Calculated properties

AgPtScO4 (Imma)
functional: DFT (r2SCAN)
energy spacing of the two uppermost valence bands: 0.01 eV

KPbCo2Br8 (R-3)
functional: r2SCAN+U+rVV10
E_f: -0.84 eV per atom